According to PBEsol, the (010) surface plane of YCN (No. 12) (9.3 Å thick film) has a VBM depth below vacuum of 2.80 eV.

According to r2SCAN, the (001) surface plane of CoTiSi (No. 62) (3.4 Å thick film) (remark: doubtful: it includes the strain energy of another functional's geometry) has a surface energy of 2.61 J m⁻².

At the r2SCAN level, an Ag-on-Cu substitution (Ag_{Cu}) (site 2 of 2) in Sn₂Cu₃Ni₃ (No. 25) (1 out of 12) shows a density of states within about 0.4 eV of the Fermi energy of 0.504 states/eV per atom.

At the PBE+D3(BJ) level, the (010) surface plane of Al₂GaP₃ (No. 9) (5.8 Å thick film) shows an E_vac − E_CBM of 5.13 eV.

According to PBE+D4, ordered In₀.₇₅Al₀.₂₅P (No. 8) has a reciprocal of the direction-averaged inverse hole effective mass of 0.192 m0.

At the PBE level, B₃N₂P (No. 8) shows a formation enthalpy of -0.53 eV atom⁻¹.

According to optB86b-vdW, the (110) surface plane of indium phosphide (12.5 Å thick film) has a computed minimum direct energy gap of 1.060 eV. Experiment gives bulk InP (sphalerite, F-43m) a band gap of 1.35 eV (at Γ).

At the PBE level, Zn₃SSeTe (No. 8) (remark: doubtful) shows a reciprocal of the direction-averaged inverse hole effective mass of 0.234 m0.

According to HSEsol, GeSi2N4 (Pm) has a computed maximum bandgap in the neighbourhood of the Fermi energy of 5.195 eV and a computed gap between the highest occupied and lowest unoccupied levels of 5.195 eV.

According to PBEsol, a two-dimensional structure of BiSb₃Te₃Se₃ has a mixing enthalpy ΔH_mix with respect to BiSb₃Te₆ and BiSb₃Se₆ in the same 2D structure of 11.83 meV atom⁻¹.

At the PBE level, epsilon-Ti2N (P42/mnm) shows a lattice parameter a of 4.954 Å and a c of 3.035 Å. Measurements on it find a = 4.945, c = 3.034 Å (rutile).

According to r2SCAN, the (311) surface plane of fcc magnesium (8.1 Å thick film) has a computed band gap of 0.00 eV. Experimentally, bulk Mg (phase not stated) has a band gap of 0 eV (a metal, no gap).

According to PBEsol, a Fe-on-Co substitution (Fe_{Co}) in FeSi-type cobalt monosilicide (doped with 6.25% iron) has a lattice parameter a of 4.388 Å, an average distance from the impurity site to the 13 nearest atoms of 2.511 Å and a ΔV/V (per-atom volumes) of 0.136 %.

At the PBE level, the (11-20) surface of Cd2Zn3S4Te (R3m) (6.1 Å film) shows a surface energy of 0.21 J m⁻².

According to MACE-MPA-0 (machine-learned potential), NbAl₃Hf₂C₆ (No. 5) has a VRH shear modulus G of 101.2 GPa, a polycrystalline Young's modulus (Hill) of 258.5 GPa, a largest normal-mode wavenumber at the simulation cell's Brillouin-zone center of 659.8 1/cm, an E_mix (ref. Hf₅NbC₆ and Al₅NbC₆, both C2/m) of 61.50 meV atom⁻¹, a polycrystalline Poisson's ratio ν (Hill average) of 0.277 and a longitudinal wave speed c_L in a polycrystal of 6.674 km/s.

At the r2SCAN level, the (11-20) surface plane of LuY₂LaO₆ (No. 156) (3.7 Å thick film) (remark: doubtful: it includes the strain energy of another functional's geometry) shows a surface energy of 1.20 J m⁻².

According to LDA, nickel germanate (No. 141) has a maximum site-projected spin moment of 1.527 μB. As measured, Ni2GeO4 (cubic, Fd-3m) has an ordered moment of 2.2 μB (for Ni, 4.2 K).

According to PBE+D3(BJ), ordered In₀.₅Ga₀.₅Se (No. 156) has a mean atomic volume of 26.7 Å^3/atom.

At the PBEsol level, the neutral Cd vacancy (V_{Cd}) (site 1 of 2) in ordered Cd₀.₆Zn₀.₄O (No. 166) (pure-element reservoirs, 30-atom supercell) shows a defect formation energy of 3.36 eV.

According to WC, a sheet of 4H-SnS2 (P63mc) (4 layers) has a computed minimum direct energy gap of 1.446 eV. When bulk SnS2 (CdI2 type, P-3m1) is measured, the smallest direct gap is 2.88 eV (single crystal, forbidden direct transitions, optical absorption).

At the PBE level, a neutral native Ni interstitial (Niᵢ) in MoNiP₂ (No. 194) (supercell of 32 atoms) shows a density of states within about 0.4 eV of the Fermi energy of 0.335 states/eV per atom.

According to optB88-vdW, the (001) surface plane of Al₂Si₂O₇ (No. 15) (13.2 Å thick film) has a computed band gap of 4.88 eV.

At the PBE+D3(BJ) level, a two-dimensional structure of MoW₂S₅Se (No. 8) (2 ML) shows a cleaving energy of 0.57 J m⁻².

At the PBEsol level, ordered YSc₃Al₀.₅In₀.₅N₅ (No. 6) shows a density of 5.194 g/cm³, a mean nearest-neighbor separation of 2.229 Å, a lattice parameter a of 5.576 Å, a cell parameter along the b axis of 3.220 Å, a c of 13.12 Å and a conventional unit cell angle β of 97.99 degrees.